Simulation summary

Cu2HfS3 (C2/m); r²SCAN (remark: doubtful); hole effective mass m$_h$* harmonically averaged over directions 1.022 m0
BaSbO$_3$ (R$\bar{3}$, no. 148); GGA-PBEsol (remark: doubtful); hole effective mass m$_h$* harmonically averaged over directions 0.622 m0
Y3LuSc4In2N10 (C2); r²SCAN; hole effective mass m$_h$* harmonically averaged over directions 0.462 m0; alloy formation enthalpy from the C2 parent compounds Y$_2$Sc$_2$InN$_5$ and Lu$_2$Sc$_2$InN$_5$ 4.718 meV/atom
Bi$_2$ZnO$_4$ (C2/m, no. 12); GGA-PBEsol; hole effective mass m$_h$* harmonically averaged over directions 0.935 m0; arithmetic mean of the Voigt and Reuss shear moduli 30.30 GPa; Hill-averaged Young's modulus 78.33 GPa; ν$_H$ 0.292; polycrystalline longitudinal elastic wave velocity v$_l$ 3.433 km s⁻¹
stibnite Sb2S3 (Pnma); r2SCAN+D3(BJ); hole effective mass m$_h$* harmonically averaged over directions 0.639 m0
AlAgSiTe$_4$ (I$\bar{4}$, no. 82); WC (remark: doubtful); hole effective mass m$_h$* harmonically averaged over directions 0.281 m0
YZnPO (C2/m); GGA-PBEsol; hole effective mass m$_h$* harmonically averaged over directions 0.341 m0
GaInSe$_3$ (Cmc2$_1$, no. 36), 2D slab, N = 2 layers; rVV10 (remark: doubtful); hole effective mass m$_h$* harmonically averaged over directions 1.273 m0
GaS (C2/m, no. 12), 2D slab, N = 3 layers; r2SCAN+D3(BJ); hole effective mass m$_h$* harmonically averaged over directions 1.652 m0
ZrTl$_2$Br$_6$ (R$\bar{3}$, no. 148); TASK; hole effective mass m$_h$* harmonically averaged over directions 1.690 m0
hexagonal AuKCl2 (P6_3/mmc); GGA-PBEsol (remark: doubtful); hole effective mass m$_h$* harmonically averaged over directions 2.030 m0
B$_8$P$_2$As$_2$BiSb$_3$ (Pm, no. 6); GGA-PBEsol; hole effective mass m$_h$* harmonically averaged over directions 0.244 m0; alloy formation enthalpy from the R3m parent compounds B$_4$PAsSb$_2$ and B$_4$PAsBi$_2$ 1.087 meV/atom
PtS2 (R-3m); rev-vdW-DF2; hole effective mass m$_h$* harmonically averaged over directions 1.490 m0
TiGeTe$_4$ (Cmc2$_1$, no. 36); r2SCAN+rVV10+SOC (remark: doubtful: the gap is so narrow that the bands may be inverted); hole effective mass m$_h$* harmonically averaged over directions 0.360 m0
Ga$_2$In$_2$S$_5$Se (C2, no. 5); r2SCAN+SOC; hole effective mass m$_h$* harmonically averaged over directions 0.737 m0
RhIr$_3$P$_8$ (P1, no. 1); r²SCAN; hole effective mass m$_h$* harmonically averaged over directions 0.358 m0; median photon energy hν for optical transitions 4.239 eV; alloy formation enthalpy from the P21/c parent compounds RhP$_2$ and IrP$_2$ -0.643 meV/atom